Calculated properties

Q: What does DFT (r2SCAN) give for Sr2TeF2 in #139?
A: The root-mean-square displacement of Sr along one axis at 298 K is 0.097 Å, the root-mean-square displacement of Te along one axis at 298 K is 0.104 Å and the root-mean-square displacement of F along one axis at 298 K is 0.105 Å.

Q: What does r2SCAN+rVV10 give for RbUBr6 in #148?
A: The root-mean-square displacement of Rb along one axis at 298 K is 0.247 Å, the root-mean-square displacement of U along one axis at 298 K is 0.136 Å and the root-mean-square displacement of Br along one axis at 298 K is 0.184 Å.

Task: estimate the DFT (r2SCAN) result for D023 MnPd3.
Answer: root-mean-square displacement of Mn along one axis at 298 K 0.081 Å and root-mean-square displacement of Pd along one axis at 298 K 0.075 Å

Task: estimate the DFT (r2SCAN) result for Cu7Si in #225.
Answer: root-mean-square displacement of Cu along one axis at 298 K 0.082 Å and root-mean-square displacement of Si along one axis at 298 K 0.083 Å

Task: estimate the r2SCAN+U result for HoMnO3 in #62.
Answer: root-mean-square displacement of Ho along one axis at 298 K 0.066 Å, root-mean-square displacement of Mn along one axis at 298 K 0.062 Å and root-mean-square displacement of O along one axis at 298 K 0.075 Å

Task: estimate the r2SCAN+rVV10 result for CaMg2Bi2 in #164.
Answer: root-mean-square displacement of Ca along one axis at 298 K 0.119 Å, root-mean-square displacement of Mg along one axis at 298 K 0.117 Å and root-mean-square displacement of Bi along one axis at 298 K 0.102 Å

Task: estimate the r2SCAN+rVV10 result for Ba6PtS5 in #12.
Answer: root-mean-square displacement of Ba along one axis at 298 K 0.103 Å, root-mean-square displacement of Pt along one axis at 298 K 0.117 Å and root-mean-square displacement of S along one axis at 298 K 0.107 Å

Task: estimate the DFT (r2SCAN) result for Sm2SCl4 in #15.
Answer: root-mean-square displacement of Sm along one axis at 298 K 0.096 Å, root-mean-square displacement of S along one axis at 298 K 0.094 Å and root-mean-square displacement of Cl along one axis at 298 K 0.123 Å

Q: What does DFT (r2SCAN) give for Tb2SnS5 in #55?
A: The root-mean-square displacement of Tb along one axis at 298 K is 0.082 Å, the root-mean-square displacement of Sn along one axis at 298 K is 0.079 Å and the root-mean-square displacement of S along one axis at 298 K is 0.082 Å.

Q: What does DFT (r2SCAN) give for B1 LiCl?
A: The root-mean-square displacement of Li along one axis at 298 K is 0.162 Å and the root-mean-square displacement of Cl along one axis at 298 K is 0.116 Å.

Q: What does DFT (r2SCAN) give for YZrO3 in #5?
A: The root-mean-square displacement of Y along one axis at 298 K is 0.061 Å, the root-mean-square displacement of Zr along one axis at 298 K is 0.066 Å and the root-mean-square displacement of O along one axis at 298 K is 0.075 Å.

Q: What does r2SCAN+rVV10 give for Cs3Lu2Cl9 in #167?
A: The root-mean-square displacement of Cs along one axis at 298 K is 0.163 Å, the root-mean-square displacement of Lu along one axis at 298 K is 0.126 Å and the root-mean-square displacement of Cl along one axis at 298 K is 0.157 Å.

Task: estimate the DFT (r2SCAN) result for Mg6PdO8 in #225.
Answer: root-mean-square displacement of Mg along one axis at 298 K 0.067 Å, root-mean-square displacement of Pd along one axis at 298 K 0.048 Å and root-mean-square displacement of O along one axis at 298 K 0.065 Å

Q: What does DFT (r2SCAN) give for Ba2CuO2F in #166?
A: The root-mean-square displacement of Ba along one axis at 298 K is 0.126 Å, the root-mean-square displacement of Cu along one axis at 298 K is 0.138 Å, the root-mean-square displacement of O along one axis at 298 K is 0.138 Å and the root-mean-square displacement of F along one axis at 298 K is 0.168 Å.

Q: What does r2SCAN+rVV10 give for BaPtAs in #198?
A: The root-mean-square displacement of Ba along one axis at 298 K is 0.104 Å, the root-mean-square displacement of Pt along one axis at 298 K is 0.100 Å and the root-mean-square displacement of As along one axis at 298 K is 0.101 Å.

Task: estimate the DFT (r2SCAN) result for RbZn4P3 in P4/mmm.
Answer: root-mean-square displacement of Rb along one axis at 298 K 0.152 Å, root-mean-square displacement of Zn along one axis at 298 K 0.120 Å and root-mean-square displacement of P along one axis at 298 K 0.101 Å

Q: What does DFT (r2SCAN) give for cubic Mg2Ge?
A: The root-mean-square displacement of Mg along one axis at 298 K is 0.099 Å and the root-mean-square displacement of Ge along one axis at 298 K is 0.083 Å.

Task: estimate the DFT (r2SCAN) result for SrSc2O4 in #227.
Answer: root-mean-square displacement of Sr along one axis at 298 K 0.080 Å, root-mean-square displacement of Sc along one axis at 298 K 0.073 Å and root-mean-square displacement of O along one axis at 298 K 0.084 Å

Task: estimate the r2SCAN+rVV10 result for Sr3Ca3TiS8 in #166.
Answer: root-mean-square displacement of Sr along one axis at 298 K 0.093 Å, root-mean-square displacement of Ca along one axis at 298 K 0.094 Å, root-mean-square displacement of Ti along one axis at 298 K 0.094 Å and root-mean-square displacement of S along one axis at 298 K 0.090 Å

Task: estimate the DFT (r2SCAN) result for sphalerite (ZnS).
Answer: root-mean-square displacement of Zn along one axis at 298 K 0.102 Å and root-mean-square displacement of S along one axis at 298 K 0.089 Å

Task: estimate the r2SCAN+U result for braunite (Mn7SiO12).
Answer: root-mean-square displacement of Mn along one axis at 298 K 0.070 Å, root-mean-square displacement of Si along one axis at 298 K 0.059 Å and root-mean-square displacement of O along one axis at 298 K 0.078 Å

Task: estimate the r2SCAN+U result for Li5CrBr8 in #65.
Answer: root-mean-square displacement of Li along one axis at 298 K 0.184 Å, root-mean-square displacement of Cr along one axis at 298 K 0.111 Å and root-mean-square displacement of Br along one axis at 298 K 0.132 Å

Task: estimate the DFT (r2SCAN) result for SrPdAs in #194.
Answer: root-mean-square displacement of Sr along one axis at 298 K 0.102 Å, root-mean-square displacement of Pd along one axis at 298 K 0.104 Å and root-mean-square displacement of As along one axis at 298 K 0.106 Å

Q: What does r2SCAN+rVV10 give for Ba2Ca2Sb2O in #139?
A: The root-mean-square displacement of Ba along one axis at 298 K is 0.101 Å, the root-mean-square displacement of Ca along one axis at 298 K is 0.097 Å, the root-mean-square displacement of Sb along one axis at 298 K is 0.092 Å and the root-mean-square displacement of O along one axis at 298 K is 0.104 Å.